monoclinic HfO2 in P21/c, Zr on Hf's site next to interstitial H, charge +1 / r2SCAN meta-GGA (remark: such values missed their lab check, which had only other elements; the frozen core may make Hf's shifts 10 to 20% too large) / initial-state Hf 4f BE shift vs. pristine bulk (one atom, 2.7 Å from defect center): 0.36 eV / initial-state Hf 4f BE shift vs. pristine bulk (one atom, 2.9 Å from defect center): 0.41 eV / initial-state Hf 4f BE shift vs. pristine bulk (one atom, 3.3 Å from defect center): 0.19 eV
hafnon (hafnium silicate), H interstitial, q = -1 / r2SCAN meta-GGA (remark: such values missed their lab check, which had only other elements; the frozen core may make Hf's shifts 10 to 20% too large) / Hf 4f ΔBE (initial state, defective minus perfect crystal, 2-atom average at 2.8 Å from the defect center): -0.31 eV / initial-state Hf 4f BE shift vs. pristine bulk (one atom, 4.1 Å from defect center): -0.53 eV
ordered Hf0.5Zr0.5O2 in #7, Zr-site vacancy, polar orthorhombic phase, alternating Hf/Zr (001) layers, charge state -2 / r2SCAN meta-GGA (remark: such values missed their lab check, which had only other elements) / initial-state chemical shift of the hafnium 4f binding energy, referenced to the perfect host, for the atom with the 3rd highest value among 3 distinct kinds located 3.4 Å from the centre of the defect: -0.65 eV / initial-state Hf 4f core-level binding-energy shift relative to the perfect crystal, averaged over 2 atoms 3.4 Å from the defect center (2nd highest value among 3 site types at that distance): -0.46 eV / initial-state Hf 4f core-level binding-energy shift relative to the perfect crystal (single atom 3.4 Å from the defect center, highest value among 3 inequivalent sites at that distance): -0.20 eV / initial-state Zr 3d BE shift vs. pristine bulk (one atom, 3.4 Å from defect center): -0.56 eV / initial-state Zr 3d BE shift vs. pristine bulk (one atom, 3.5 Å from defect center): -0.58 eV / initial-state Zr 3d BE shift vs. pristine bulk (one atom, 3.8 Å from defect center): -0.20 eV